Computed values

formula, space group, theory, remark, ratio of bulk to shear moduli (K/G), longitudinal elastic wave velocity (vl) [km/s], sound velocity vT (shear mode) [km/s], mean sound velocity vm [km/s], ΘD [K], minimum lattice thermal conductivity [W/(m·K)]
Ca3PdZn8 intermetallic, R-3m, r2SCAN, "metallic, and in good metals electrons carry most of the heat", 2.05, 4.45, 2.42, 2.70, 306, 0.75
PtIn2Bi2Se2, C2/m, r2SCAN+rVV10, "metallic, and in good metals electrons carry most of the heat", 2.58, 3.08, 1.56, 1.75, 174, 0.39
FeAs4 (iron arsenide), C2/m, r2SCAN, -, 1.31, 5.82, 3.58, 3.95, 448, 1.0
K3LiZn2H8, P-3m1, r2SCAN, -, 1.47, 4.42, 2.64, 2.92, 359, 0.92
Zr3AuAl3Ge2 (zirconium gold aluminum germanide), P-62m, r2SCAN, "metallic, and in good metals electrons carry most of the heat", 2.96, 5.12, 2.47, 2.78, 316, 0.82
Gd2Ge2O7, P-1, r2SCAN, -, 2.74, 5.19, 2.57, 2.89, 364, 1.0
C12H15NO, P21, r2SCAN+rVV10, -, 2.15, 3.79, 2.03, 2.27, 333, 1.1
HfZr5P6 (hafnium zirconium phosphide), C2/m, r2SCAN, "metallic, and in good metals electrons carry most of the heat", 1.70, 6.44, 3.70, 4.11, 463, 1.1